DFT results

Calculations on BaHgSnSr [F-43m, No. 216] with r2SCAN with spin-orbit coupling yield a valley splitting Δv of the valence band edge at the r²SCAN level of 0.000 meV. Calculations on caesium potassium antimonide [Fm-3m, No. 225] with r2SCAN with spin-orbit coupling yield a valley splitting Δv of the valence band edge at the r²SCAN level of 0.000 meV. Calculations on Zr3Te2S2Cl4 [P2] with r2SCAN with spin-orbit coupling yield a valley splitting Δv of the valence band edge at the r²SCAN level of 0.000 meV. With r2SCAN with spin-orbit coupling, we obtain for LiAuI2 [P3221] a valley splitting Δv of the valence band edge at the r²SCAN level of 3 meV. Calculations on Tl3NbTe4 [I-43m] with r2SCAN with spin-orbit coupling yield a valley splitting Δv of the valence band edge at the r²SCAN level of 0.000 meV. Calculations on LiS4TlZn2 [I-4, No. 82] with r2SCAN with spin-orbit coupling yield a valley splitting Δv of the valence band edge at the r²SCAN level of 0.000 meV. With r2SCAN with spin-orbit coupling, we obtain for RuSi4P4 [P1] a valley splitting Δv of the valence band edge at the r²SCAN level of 0.000 meV.